Computed values

compound & symmetry & system & functional & remark & result \\
\hline
MgAg2SiSe4 & I-42m & +3% uniaxial strain along [001] & r²SCAN & without LO-TO splitting & highest-frequency Γ mode without LO–TO splitting 415 cm^-1 \\
Ni$_{6}$GaAs & No. 123 & - & PBEsol & - & C33 298.4 GPa; C44 112.7 GPa; Poisson's ratio (Voigt–Reuss–Hill average) 0.315; isotropic aggregate V$_{P}$ 5.955 km/s; polycrystalline shear wave velocity 3.098 km/s; elastic Debye temperature θ$_{D}$ 464.2 K \\
HfMnGe & No. 189 & - & HSE06 & - & heat of formation -0.6 eV per atom \\
ZnGaAlSeTe$_{3}$ & No. 1 & - & HSE06 & without LO-TO splitting & highest-frequency Γ mode without LO–TO splitting 340 cm^-1 \\
BeZnTe2 & P-4m2 & +1.5% uniaxial strain along [001], other dimensions held & WC & - & energy relative to the unstrained structure 1.204 meV per atom; longitudinal stress in uniaxial tension (+) or compression (−) 1.260 GPa \\
Zr2MgIn & I4/mmm & - & MACE-MPA-0 (machine-learned potential) & - & G$_{VRH}$ 42.78 GPa; isotropic Young's modulus in the Voigt–Reuss–Hill (VRH) scheme 109.8 GPa; C11 126.7 GPa; C12 70.47 GPa; C13 69.17 GPa; C33 97.87 GPa \\
VAl & No. 11 & - & PET-OMAD-S (machine-learned potential) & - & atomic volume 14 Å3/atom \\
CaMgAl$_{4}$ & No. 216 & - & r²SCAN & - & atomic volume 20 Å3/atom \\